DFT results

Task: estimate the HSEsol result for a (100)-oriented tetragonal BaHAt surface (P4/nmm) (7.1 Å film).
Answer: computed energy gap 3.7 eV

Q: What does HSE06 hybrid DFT give for a (100)-oriented tetragonal Sc4Ge2O surface (I4/mmm) (8.3 Å film)?
A: The work function Φ is 3.3 eV.